Simulation summary

## tetragonal Ti3ZrO8 (I-42m, tetragonal)
PBEsol results
hole conductivity effective mass (directional harmonic mean): 1.393 m0

## rhombohedral ScSbSeTe2 (R3m, rhombohedral)
LDA results
hole conductivity effective mass (directional harmonic mean): 0.223 m0
polycrystalline shear modulus in the Voigt-Reuss-Hill approximation: 24.53 GPa
Young's modulus (Voigt–Reuss–Hill average): 60.99 GPa
elastic stiffness c11: 83.16 GPa
elastic stiffness c12: 26.71 GPa

## monoclinic In3Se2S (Cm, monoclinic)
optB88-vdW results
hole conductivity effective mass (directional harmonic mean): 0.151 m0

## trigonal Si3H (P-3m1, trigonal), freestanding sheet, 1-layer-thick film
WC results
hole conductivity effective mass (directional harmonic mean): 0.216 m0

## Hg3AsSe3SI (P63mc), sheet, 1 layer
PBEsol+D3(BJ) results
hole conductivity effective mass (directional harmonic mean): 0.551 m0

## HfO2 (P42/nmc)
PBE results
remark: doubtful
hole conductivity effective mass (directional harmonic mean): 1.279 m0

## orthorhombic ZnCdSiO4 (Imma, orthorhombic)
PBE+D3(BJ) results
hole conductivity effective mass (directional harmonic mean): 1.065 m0

## Bi2Sb6SeS11 (Pm)
LDA results
remark: doubtful: the gap is so narrow that the bands may be inverted
hole conductivity effective mass (directional harmonic mean): 0.349 m0

## Zr2SnPtS8 (C2/m)
PBEsol results
remark: doubtful
hole conductivity effective mass (directional harmonic mean): 0.685 m0

## tetragonal GaScBa2O4F2 (I4/mmm, tetragonal)
PBEsol results
remark: doubtful
hole conductivity effective mass (directional harmonic mean): 1.034 m0

## rhombohedral Al2GaIn2As5 (R3m, rhombohedral)
AM05 results
hole conductivity effective mass (directional harmonic mean): 0.107 m0

## cubic ScNaRbCsF6 (F-43m, cubic)
revPBE results
remark: doubtful
hole conductivity effective mass (directional harmonic mean): 5.898 m0

## monoclinic LiNaSi4N6 (Cm, monoclinic)
r²SCAN+D3(BJ) results
hole conductivity effective mass (directional harmonic mean): 2.217 m0
energy of mixing ΔE_mix (reference states: NaSi2N3 and LiSi2N3, both in space group Cmc21): 12.80 meV per atom

## In6Se5S (Cm)
r²SCAN results
hole conductivity effective mass (directional harmonic mean): 0.240 m0

## triclinic SnGe3S6Se2 (P1, triclinic)
r²SCAN results
remark: doubtful
hole conductivity effective mass (directional harmonic mean): 0.729 m0

## ScIn2Cu3O6 (C2/m)
r²SCAN results
remark: doubtful
hole conductivity effective mass (directional harmonic mean): 2.937 m0

## rhombohedral GaAlY2O6 (R3, rhombohedral)
PBEsol results
remark: doubtful
hole conductivity effective mass (directional harmonic mean): 1.093 m0

## tetragonal Sr2K5Sb3 (I4/mmm, tetragonal)
r²SCAN results
hole conductivity effective mass (directional harmonic mean): 0.696 m0

## 1T-SnSe2
r²SCAN+D3(BJ) results
hole conductivity effective mass (directional harmonic mean): 0.925 m0

## tetragonal Zr4Ba2CaSrO12 (I4/mmm, tetragonal)
LDA results
remark: doubtful
hole conductivity effective mass (directional harmonic mean): 1.204 m0

## monoclinic Al2In2SiO8 (C2/m, monoclinic)
PBE+D3 results
hole conductivity effective mass (directional harmonic mean): 2.470 m0

## rhombohedral InAlGaScO6 (R3, rhombohedral)
LDA results
remark: doubtful
hole conductivity effective mass (directional harmonic mean): 2.933 m0

## orthorhombic ZrGe2O6 (C222, orthorhombic)
PBEsol results
remark: doubtful
hole conductivity effective mass (directional harmonic mean): 2.843 m0

## bulk Janus 3R-MoSSe, freestanding sheet, 3-layer-thick film
optB86b-vdW results
hole conductivity effective mass (directional harmonic mean): 0.953 m0

## monoclinic InBi2SbS2Te4 (Pm, monoclinic)
LDA results
remark: doubtful: the gap is so narrow that the bands may be inverted
hole conductivity effective mass (directional harmonic mean): 0.187 m0

## tetragonal V2BiLuO8 (I-4, tetragonal)
PBE results
hole conductivity effective mass (directional harmonic mean): 1.371 m0
energy of mixing ΔE_mix (reference states: LuVO4 and BiVO4, both in space group I41/a): 10.00 meV per atom

## monoclinic Al2In2BAs5 (Cm, monoclinic)
LDA results
hole conductivity effective mass (directional harmonic mean): 0.115 m0

## trigonal CaSr2F6 (P-3m1, trigonal)
PW91 results
hole conductivity effective mass (directional harmonic mean): 3.181 m0

## monoclinic InAlSc4N6 (Cm, monoclinic)
PBE results
hole conductivity effective mass (directional harmonic mean): 0.461 m0
energy of mixing ΔE_mix (reference states: Sc5InN6 and Al5InN6, both in space group C2/m): 40.53 meV per atom

## tetragonal ZnLiPTe4 (I-4, tetragonal)
r²SCAN results
remark: doubtful
hole conductivity effective mass (directional harmonic mean): 0.514 m0

## hexagonal MoTe2, freestanding sheet, 3-layer-thick film
LDA results
remark: doubtful
hole conductivity effective mass (directional harmonic mean): 1.932 m0

## Sc3Al2N5 (Immm)
PBEsol results
hole conductivity effective mass (directional harmonic mean): 0.392 m0